Simulation summary

bare Ru(0001) surface, bis(ethylcyclopentadienyl)ruthenium adsorbed on a full inhibitor layer of thiophene (bound by thiophene → C4H4S*; 2.5 per nm²), less one molecule per cell,, cell footprint 1.57 nm² | r2SCAN+rVV10 | shortest distance from the molecule's H to the surface's Ru 2.83 Å | height of the precursor's Ru above the undisturbed layer's top heavy atom 3.0 Å | net Bader charge of the adsorbed molecule -0.06 e